{"compound": "the reaction AlH(CH3)2Cl* → Al(CH3)2Cl* + H* on Al/Co-terminated CoAl(110)", "method": "harmonic transition-state theory on r²SCAN+rVV10//rev-vdW-DF2", "remark": "the same calculation in rev-vdW-DF2 missed its lab check on barriers; the barrier may be too low, as DFT didn't follow the whole path; the slab's lower magnetic state isn't used", "log10 of the forward rate constant in s⁻¹ (200 °C)": 8.4, "log10 of the forward rate constant in s⁻¹ (300 °C)": 9.0, "log10 of the forward rate constant in s⁻¹ (400 °C)": 9.5, "log10 of the backward rate constant in s⁻¹ (300 °C, per site at unit coverages)": 6.5}
{"compound": "V_O filled by one H in amorphous Ga-Zn-O, Ga:Zn = 1:2", "system": "mean value over the sites", "method": "HSE06 (relaxed in HSE06)", "remark": "a learned potential made the glass; not checked against measurements; the RPA puts such levels lower in energy; some of its traps are shallow in r2SCAN, and may ionise in a larger cell", "transition level below conduction band (+1/-1) [eV]": -0.35, "transition level below conduction band (+1/-1, after any downhill hop at each charge) [eV]": -0.42}
{"compound": "reaction Ru(acac)2(CO)2* → Ru(CH3C(O)CHC(CH2)O)(acac)(CO)2* + H* on Ru(0001) precovered with 5.0 H per nm²", "system": "1.59 nm² cell, acac: acetylacetonate", "method": "optB88-vdW//rev-vdW-DF2", "remark": "the same calculation in rev-vdW-DF2 missed its lab check on clean surfaces' barriers; the search may have missed a lower arrangement of the layer", "activation barrier from the adsorbed reactant [eV]": 0.11, "energy of the transition state less that on the clean surface, both relative to the gas [eV]": 0.15}
{"compound": "silicon oxycarbide (amorphous, 9 at% C, 0 at% H, model formula Si42C10O64)", "system": "reaction Si-C + H2O → Si-OH + H-C of one molecule with one Si-C bond, Si–C 1.89 Å, one bond taken as typical, target Si linked to 3 O and 1 C, outgoing C linked to 4 Si at 107°/114°/117° to the bond", "method": "r²SCAN+rVV10", "remark": "this method missed its lab check on reaction energies; the glass is a bond-switching model", "free energy of reaction (each gas at 1 bar, 25 °C) [eV]": 1.33, "free energy of reaction (each gas at 1 bar, 400 °C) [eV]": 1.99, "free energy of reaction (each gas at 1 bar, 900 °C) [eV]": 2.83}
{"compound": "Σ11 (113)[1-10] symmetric tilt grain boundary of CaF2-structured CoSi2 with substitutional Cl on Co sites", "system": "1.07 at/nm² of solute", "method": "r²SCAN", "remark": "not checked against measurements", "segregation energy from the same sort of site in bulk CoSi2 (negative if bound) (most stable site) [eV]": -0.91}
{"compound": "polar orthorhombic (Pca21) ZrO2 with Cr on 18.8% of the cation sites and compensating vacancies on 4.69% of the O sites", "system": "relaxed lattice parameters and positions (zero stress), one Zr26Cr6O61 SQS, no configurational averaging", "method": "r²SCAN+rVV10", "remark": "the polar phase is strongly distorted; linear only in small fields", "mean static permittivity (at fixed strain)": 27.8, "static permittivity along the long axis a (at fixed strain)": 21.8, "static permittivity along b (at fixed strain)": 25.2, "static permittivity along the polar axis c (at fixed strain)": 36.2}
{"compound": "H2O adsorbed on F-terminated Si(100)-(2×1) with one F per dimer atom", "system": "associative (non-dissociative) adsorption at 0.85 nm⁻²", "method": "RPA@PBEsol//r²SCAN+rVV10", "remark": "not checked against measurements", "adsorption energy (negative if bound) [eV]": -0.45}
{"compound": "ferroelectric o-phase (Pca21) HfO2 (001) layer between two grounded Ta-terminated TaC (111) contacts", "system": "8 cation planes thick, rock-salt TaC strained to fit the film, abrupt single-domain model, polarization counted from cubic fluorite, at the interface that the polarization points toward", "method": "r²SCAN+rVV10", "remark": "not checked against measurements", "distance from the film's outermost cations to the electrode's first plane [Å]": 2.63, "buckling of the electrode's first plane [Å]": 0.18, "Bader charge of the nearer half of the electrode [e/nm²]": 1.10, "mean Bader charge of the film's outermost O [e]": -1.32, "greatest height of the film's O beyond its outermost cations [Å]": 0.90}